{"formula": "surface reaction SiCl3F(ads) → SiCl3(ads) + F(ads) on C49-TiSi2(021) with Si termination (lattice parameters a < c < b)", "xc": "harmonic transition-state theory on rev-vdW-DF2", "remark": "this method missed its lab check on barriers; DFT didn't follow the whole path", "decadic logarithm of the forward rate coefficient in s⁻¹ at 200 °C": 6.7, "decadic logarithm of the forward rate coefficient in s⁻¹ at 300 °C": 7.6, "decadic logarithm of the forward rate coefficient in s⁻¹ at 400 °C": 8.3, "log10(k_rev/s⁻¹) at 300 °C, per site at unit coverages": 2.8, "log10 of the fraction of gas-phase collisions with the surface that lead to reaction at 300 °C": -5.8}
{"formula": "lone Cu atom on free-standing graphene with a single C vacancy, strained by +2% biaxially", "case": "where it lands", "xc": "r²SCAN+rVV10", "remark": "this method missed its lab check", "out-of-plane distance from the centre plane of the sheet [angstrom]": 1.01}
{"formula": "gas-phase reaction SiH(OMe)3 → Si(OMe)3 + H", "xc": "ωB97M-V//PBE0-D3(BJ)", "bond dissociation enthalpy at 298 K [kJ mol⁻¹]": 411.6, "Gibbs energy change on reaction at 298 K and 1 bar [kJ mol⁻¹]": 378, "Gibbs energy change on reaction at 500 K and 1 bar [kJ mol⁻¹]": 355, "Gibbs energy change on reaction at 700 K and 1 bar [kJ mol⁻¹]": 331}
{"formula": "amorphous indium zinc oxide (1:3 In:Zn) with one O replaced by N", "case": "charge -1, as a nitride ion, with N bonded to Zn at 1.89 Å, Zn at 1.92 Å, Zn at 1.93 Å, Zn at 1.95 Å", "xc": "r²SCAN", "remark": "a learned potential made the glass; in a larger cell the conduction band may take its electrons", "highest harmonic LVM wavenumber of the defect in a rigid host [1/cm]": 666, "AIM charge q(N) of that atom [e]": -1.51}